Simulation summary

CsRbPdS2 (Imm2); mTASK; calculated smallest direct gap 2.204 eV